crystal & symmetry & system & functional & remark & ²⁹Si Fermi contact term [MHz] & axial component b of the ²⁹Si hyperfine tensor (A∥ = a + 2b) [MHz] \\
\hline
silicon-I & - & B–vacancy complex (BSi–VSi), charge 0, spin 1/2, about Cs symmetry, nucleus: Si with 4 Si at 2.35 to 2.36 Å, 3.81 Å from the atom with the most spin, mean of 2 alike & DD-PBE0 on HSE06 geometries & the isotropic part lacks core polarization & -26.4 & -4.42 \\
4H-silicon carbide & P63mc, no. 186 & B-on-C substitution (BC), 4H polytype, charge 0, spin 1/2, on the quasi-cubic site of C, about C1 symmetry, nucleus: Si with 3 C at 1.87 to 1.90 Å and 1 B at 1.99 Å, 1.99 Å from the atom with the most spin & PBEsol on HSE06 geometries & the isotropic part lacks core polarization & -24.0 & -13.8 \\
beta-silicon nitride & - & Ge–O complex (Ge_Si–O_i), charge -1, spin 1/2, about C1 symmetry, nucleus: Si with 4 N at 1.72 to 1.75 Å, 2.98 Å from the atom with the most spin & r²SCAN on HSE06 geometries & this charge is never the stable one; the isotropic part lacks core polarization & 1.58 & -0.59 \\
α-quartz silicon dioxide & - & Fe at an interstitial site (Fe_i), charge +2, spin 2, about C1 symmetry, nucleus: Si with 4 O at 1.60 to 1.68 Å, 3.6 Å from the atom with the most spin & DD-PBE0 on HSE06 geometries & the isotropic part lacks core polarization & -0.99 & -0.36 \\
sinoite (disilicon dinitride oxide) & - & Si vacancy (VSi), charge -1, spin 1/2, about C1 symmetry, nucleus: Si with 1 O at 1.63 Å and 3 N at 1.71 to 1.74 Å, 1.71 Å from the atom with the most spin, the lower in isotropic coupling's size of 2 such & r²SCAN on HSE06 geometries & this charge is never the stable one; the isotropic part lacks core polarization & 32.5 & -1.17 \\